First-principles data

monoclinic GdLiP4O12 in C2/c by DFT-r2SCAN → rms vibrational amplitude of lithium along a single axis at T = 0 K 0.083 Å, rms vibrational amplitude of gadolinium along a single axis at T = 0 K 0.032 Å, rms vibrational amplitude of phosphorus along a single axis at T = 0 K 0.041 Å, rms vibrational amplitude of oxygen along a single axis at T = 0 K 0.059 Å
orthorhombic ZnCd2Se3 in Imm2 by r2SCAN+rVV10 → rms vibrational amplitude of cadmium along a single axis at T = 0 K 0.047 Å, rms vibrational amplitude of zinc along a single axis at T = 0 K 0.050 Å, rms vibrational amplitude of selenium along a single axis at T = 0 K 0.045 Å